Task: estimate the hybrid DFT (HSE06) result for a Rh_Ti center in rutile TiO2 (charge +1, spin 1, about Cs symmetry, nucleus: Ti with 6 O at 1.82 to 2.16 Å, 3.66 Å from the atom with the most spin, mean of 2 alike) (remark: hardly checked against measurements for such a metal).
Answer: isotropic ⁴⁷Ti hyperfine coupling a 0.45 MHz and axial ⁴⁷Ti hyperfine coupling b (A∥ = a + 2b) -0.31 MHz